Calculated properties

| compound | space group | case | functional | remark | result |
|---|---|---|---|---|---|
| WC | P-6m2 | WC-type structure, under a constant hydrostatic pressure of 8 GPa, in tension along [2-1-10], other stresses relaxed, stress and strain counted from the hydrostatic state | r²SCAN | - | interatomic distance of the most elongated W-C neighbor pair at 12.5% strain in tension 2.270 Å; interatomic distance of the most elongated W-C neighbor pair at 15% strain in tension 2.288 Å; interatomic distance of the most elongated W-C neighbor pair at 17.5% strain in tension 2.307 Å; interatomic distance of the most elongated W-C neighbor pair at 20% strain in tension 2.327 Å; interatomic distance of the most elongated W-C neighbor pair at 22.5% strain in tension 2.344 Å; interatomic distance of the most elongated W-C neighbor pair at 25% strain in tension 2.360 Å |
| diffusion of S in the plane of the coincidence interface of Ir(111) with Si-terminated 3C-SiC(111) | - | near-coincidence 4:3 cell, rotated through 30°, SiC layer under 1.9% and 1.9% in-plane strain | RPBE | the same calculation in r2SCAN missed its lab check; an idealized interface | excess energy of S on a substitutional site over the most favorable S configuration there 0.00 eV; substitutional sulfur–iridium vacancy pair energy relative to the most stable sulfur state there 0.42 eV; relative energy of the S interstitial or interstitialcy, referenced to the most stable S state there 1.46 eV |
| Al2O3 film on (0001)-oriented 4H-SiC | - | Al atom (bonded to 2 O at 1.77 to 1.79 Å, 1 C at 1.97 Å and 1 Al at 2.59 Å; 2.0 Å from the defect's centre; 1.1 Å into the amorphous Al2O3 from the interface at the C face (000-1) of 4H-SiC) at an O vacancy (charge -1; spin moment 1 μB; 1.8 Å into the amorphous Al2O3 from the interface at the C face (000-1) of 4H-SiC) in a stack | PBEsol ΔSCF on HSE06 geometries | atoms' shifts narrowly missed their lab check; one small model of the interface; the mean of any spin-split line; the frozen core made Al's shifts 12% off in test molecules | change in the same atom's Al 2p binding energy on introducing the defect -1.36 eV |
| Zn3MgSe4 | P-43m | Mo-for-Zn substitution (Mo_Zn), ordered phase of the alloy | HSE | less sure for a partly filled d or f shell; the host's gap may be too narrow | ε(+2/+1) − Ev 0.83 eV; Ec − ε(+2/+1) 1.81 eV; ε(+1/0) − Ev 1.60 eV; Ec − ε(+1/0) 1.04 eV |